Computed values

With LDA, we obtain for a (1 1 0)-oriented surface of zincblende SiGe in F4̄3m, cubic (17.8 Å film, hydrogen-capped) a surface energy relative to the bulk and H2 molecules of 0.195 J/m².
Calculations on a (101̄0)-oriented surface of R8 germanium (6.4 Å film, hydrogen-capped) with PET-OMat-S (machine-learned potential) yield a surface energy relative to the bulk and H2 molecules of 0.286 J/m².